## clean Cu(111) surface, reaction Ru(EtCp)2 → Ru(EtCp)* + EtCp* (Ru(EtCp)2 = bis(ethylcyclopentadienyl)ruthenium) at a full inhibitor layer of butanoic acid (bound by nPrCOOH → C4H7O2* + ½ H2; 6.1 per nm²), less one molecule per cell,, 10 Pa gas pressure, 1.48 nm² cell
transition-state theory on r2SCAN+rVV10 results
remark: not checked against measurements; a surface atom is drawn up, over an unknown barrier; from a constrained structure, not a true saddle; the final products' energy is unknown; the inhibitors move aside, over an unknown barrier; with estimated vibrations
log10 of the net rate per site in s⁻¹ at 150 °C, ignoring competing reactions: -47.9
log10 of the net rate per site in s⁻¹ at 250 °C, ignoring competing reactions: -38.9
log10 of the net rate per site in s⁻¹ at 350 °C, ignoring competing reactions: -32.7

## clean TiN(100) surface, reaction [C6H13S]* + Mo(CO)6 → [C6H13S]Mo(CO)5* + CO at a full inhibitor layer of hexanethiol (bound by HexSH → C6H13S* + ½ H2; 5.6 per nm²), 10 Pa gas pressure, 1.78 nm² cell
transition-state theory on optB88-vdW//r2SCAN+rVV10 results
remark: not checked against measurements; from a constrained structure, not a true saddle; its electronic state is in doubt; the final products' energy is unknown; with estimated vibrations
log10 of the net rate per site in s⁻¹ at 150 °C, ignoring competing reactions: -68.9
log10 of the net rate per site in s⁻¹ at 250 °C, ignoring competing reactions: -56.1
log10 of the net rate per site in s⁻¹ at 350 °C, ignoring competing reactions: -47.4

## amorphous SiO2 with 4.1×10¹⁴ OH/cm², reaction [C2H3O2]* + Mo(MeCp)(CO)2(NO) → [C2H3O2]Mo(MeCp)(CO)(NO)* + CO (Mo(MeCp)(CO)2(NO) = dicarbonyl(methylcyclopentadienyl)(nitrosyl)molybdenum) at a full inhibitor layer of acetic acid (bound by AcOH + OH* → C2H3O2* + H2O; 3.4 per nm²), less one molecule per cell,, 10 Pa gas pressure, 1.45 nm² cell
transition-state theory on ωB97M-V//r2SCAN+rVV10 results
remark: not checked against measurements; from a constrained structure, not a true saddle; one patch of a glass that a learned potential made; the separated products may be too high; the slab has a lower form; with estimated vibrations
log10 of the net rate per site in s⁻¹ at 150 °C, ignoring competing reactions: -9.0
log10 of the net rate per site in s⁻¹ at 250 °C, ignoring competing reactions: -7.6
log10 of the net rate per site in s⁻¹ at 350 °C, ignoring competing reactions: -6.6

## W(110), with half a layer of O in threefold hollows (2×1), reaction RuCp2 → C10H9Ru* + H* (by C-H scission, with the H going to the surface's O; RuCp2 = bis(cyclopentadienyl)ruthenium), 1.13 nm² cell, gas at 10 Pa
transition-state theory on r2SCAN+rVV10 results
remark: this method missed its lab check on sticking probabilities; the product can fall back, so it assumes a further step that takes 1 s; with estimated vibrations
log10 of the net rate per site in s⁻¹ at 150 °C, ignoring competing reactions: -7.2
log10 of the net rate per site in s⁻¹ at 250 °C, ignoring competing reactions: -8.4
log10 of the net rate per site in s⁻¹ at 350 °C, ignoring competing reactions: -9.1
log10 of the net rate per site in s⁻¹ at 450 °C, ignoring competing reactions: -9.6

## amorphous HfO2 with 6.7 OH per nm², reaction O-H* + HfCl4 → O-HfCl3* + HCl at a full inhibitor layer of acetylacetone (enol) (bound by Hacac + OH* → C5H7O2* + H2O; 3.3 per nm²), 1.19 nm² cell, gas at 10 Pa
transition-state theory on optB88-vdW//r2SCAN+rVV10 results
remark: not checked against measurements; from a constrained structure, not a true saddle; one patch of a glass that a learned potential made; the inhibitors move aside, over an unknown barrier; the top may be a constrained point on the way into the layer; with estimated vibrations
log10 of the net rate per site in s⁻¹ at 150 °C, ignoring competing reactions: -4.0
log10 of the net rate per site in s⁻¹ at 250 °C, ignoring competing reactions: -3.5
log10 of the net rate per site in s⁻¹ at 350 °C, ignoring competing reactions: -3.1

## Ru(0001) at full monolayer H* coverage on fcc sites, reaction Ru(dmbd)(CO)3 → Ru(dmbd)(CO)2* + CO* (Ru(dmbd)(CO)3 = tricarbonyl(2,3-dimethylbutadiene)ruthenium), 10 Pa gas pressure, 1.01 nm² cell
transition-state theory on optB88-vdW//r2SCAN+rVV10 results
remark: r2SCAN+rVV10 missed its lab check on sticking probabilities; another reaction may be faster; the product can fall back, so it assumes a further step that takes 1 s; the saddle may be that of another motion; with estimated vibrations
log10 of the net rate per site in s⁻¹ at 150 °C, ignoring competing reactions: -8.5
log10 of the net rate per site in s⁻¹ at 250 °C, ignoring competing reactions: -9.2
log10 of the net rate per site in s⁻¹ at 350 °C, ignoring competing reactions: -9.6
log10 of the net rate per site in s⁻¹ at 450 °C, ignoring competing reactions: -9.8

## clean Mo(110) surface, reaction [C4H11O3Si]H* + MoO2Cl2 → [C4H11O3Si]MoO2Cl* + HCl at a full inhibitor layer of butyltrihydroxysilane (bound by Si(nBu)(OH)3 → SiC4H11O3* + ½ H2; 5.2 per nm²), 10 Pa gas pressure, 1.54 nm² cell
transition-state theory on r2SCAN+rVV10 results
remark: not checked against measurements; from a constrained structure, not a true saddle; the adsorbed precursor is ionized, so this holds only at about one per cell; the reference layer relaxed to a lower form; the top may be a constrained point on the way into the layer; with estimated vibrations
log10 of the net rate per site in s⁻¹ at 250 °C, ignoring competing reactions: -6.5
log10 of the net rate per site in s⁻¹ at 400 °C, ignoring competing reactions: -5.3
log10 of the net rate per site in s⁻¹ at 550 °C, ignoring competing reactions: -4.4

## amorphous MoO3 with 4.1 OH per nm² (a model of molybdenum's native oxide), carrying the product of Ru(chd)(CO)3 → Ru(chd)(CO)2* + CO, reaction Ru(chd)(CO)2* + H2 → Ru(chd)(CO)2(H2) (which leaves the surface), 1.46 nm² cell, gas at 10 Pa
transition-state theory on r2SCAN+rVV10 results
remark: not checked against measurements; a spin crossing wasn't calculated; its electronic state is in doubt; no saddle was found; one patch of a glass that a learned potential made; the barrier from the intact adsorbed state is unknown; the precursor's own reaction is doubtful
log10 of the net rate per site in s⁻¹ at 150 °C, ignoring competing reactions: -5.7
log10 of the net rate per site in s⁻¹ at 250 °C, ignoring competing reactions: -3.0
log10 of the net rate per site in s⁻¹ at 350 °C, ignoring competing reactions: -1.3
log10 of the net rate per site in s⁻¹ at 450 °C, ignoring competing reactions: -0.1